Simulation summary

crystal & space group & case & theory & remark & energy of substitution [eV] \\
\hline
NbIr3 & Pm-3m & Zn substituting for Ir, 1 in 24 & r2SCAN+SOC & doubtful: it includes the strain energy of another functional's geometry & 1.02 \\
Nb$_2$AlC MAX phase & P6$_3$/mmc & Cd on the Al site ($\mathrm{Cd_{Al}}$), 1 in every 8 substituted & PET-OMAD-S (machine-learned potential) & - & 1.05 \\